When Tm4Ir7Ge6 [Im-3m] is calculated with r2SCAN, the position of the reflectivity dip is 400 nm and the reflectance at the dip is 47 %.
We ran r2SCAN on ZnPdMgSc [F-43m] and found that its position of the reflectivity dip is 430 nm and its reflectance at the dip is 34 %.
When Al6AgTi [P-6m2] is calculated with r2SCAN, the position of the reflectivity dip is 460 nm and the reflectance at the dip is 63 %.
We ran r2SCAN on Au3Ag2Sr [P6/mmm] and found that its position of the reflectivity dip is 430 nm and its reflectance at the dip is 37 %.
We ran r2SCAN on Ta3Al3B [Fd-3m] and found that its position of the reflectivity dip is 430 nm and its reflectance at the dip is 47 %.
We ran r2SCAN on AgMg2Sc [F-43m] and found that its position of the reflectivity dip is 480 nm and its reflectance at the dip is 42 %.
When Sn4Ir4Sr3 [I-43m] is calculated with r2SCAN, the position of the reflectivity dip is 500 nm and the reflectance at the dip is 35 %.
When Mn4Cu3LaO12 [Im-3] is calculated with r²SCAN+U, the position of the reflectivity dip is 630 nm and the reflectance at the dip is 20 %.
When PaPuP2 [R-3m] is calculated with r2SCAN, the position of the reflectivity dip is 510 nm and the reflectance at the dip is 32 %.
When Zn6MgY5 [Immm] is calculated with r2SCAN, the position of the reflectivity dip is 720 nm and the reflectance at the dip is 48 %.
When manganese disulphide [Fd-3m] is calculated with r2SCAN, the position of the reflectivity dip is 470 nm and the reflectance at the dip is 37 %.
When Ru6ZrHf5 [Cmmm] is calculated with r2SCAN, the position of the reflectivity dip is 440 nm and the reflectance at the dip is 46 %.
We ran r2SCAN on PtYSi [P-6m2] and found that its position of the reflectivity dip is 400 nm and its reflectance at the dip is 16 %.
When titanium(I) fluoride [R-3m] is calculated with r²SCAN+U+rVV10, the position of the reflectivity dip is 520 nm and the reflectance at the dip is 36 %.
When YZrZn [Cmcm] is calculated with r2SCAN, the position of the reflectivity dip is 620 nm and the reflectance at the dip is 51 %.
We ran r2SCAN on Al2CuZr [P4/mmm] and found that its position of the reflectivity dip is 580 nm and its reflectance at the dip is 43 %.